Calculated properties

formula & case & theory & remark & reaction energy from the separated reactants to the adsorbed products [eV] \\
\hline
aminated monoclinic HfO2(001), with 3.8 bridging NH2 and 3.8 bridging OH per nm² & reaction [C4H9S]* + HfCl4 → Cl* + [C4H9S]HfCl3 at a full inhibitor layer of butanethiol (bound by BuSH + NH2* → C4H9S* + NH3; 3.8 per nm²), 1.06 nm² cell & HSE06-D3(BJ)//r2SCAN+rVV10 & not checked against measurements; in the adsorbed product the ligand only bridges to the surface; the slab has a lower form & 0.06 \\